Calculated properties

r2SCAN+rVV10 with HSE06 band edges predicts that the rhombohedral KLaTe2(10-14)/cubic LaP(100) heterointerface has a valence band offset E_v(KLaTe2) − E_v(LaP) of -0.59 eV and a conduction band offset E_c(KLaTe2) − E_c(LaP) of 1.30 eV. r2SCAN+rVV10 with HSE06 band edges gives P-3m1 SrMg2Bi2(0001) on C2/c Bi2Se3O10(100) a valence band offset E_v(SrMg2Bi2) − E_v(Bi2Se3O10) of 3.84 eV. r2SCAN+rVV10 with HSE06 band edges gives the monoclinic LaNbO4(110)/orthorhombic RuSb2(010) heterointerface a valence band offset E_v(LaNbO4) − E_v(RuSb2) of -1.17 eV and a conduction band offset E_c(LaNbO4) − E_c(RuSb2) of 3.57 eV. r2SCAN+rVV10 gives the tetragonal CuInSe2(101)/chalcopyrite MgGeAs2(101) heterointerface, lattice match 2 (remark: this method missed its lab check) a valence band offset E_v(CuInSe2) − E_v(MgGeAs2) of -0.10 eV and a conduction band offset E_c(CuInSe2) − E_c(MgGeAs2) of -1.31 eV.